At the rev-vdW-DF2 level, SnReSe4 in P2/m, monoclinic shows a net magnetic moment of 0.14 μB per atom. At the MACE-MPA-0 (machine-learned potential) level, HfGeN2 in P4/mmm, tetragonal shows a formation energy of -0.51 eV per atom.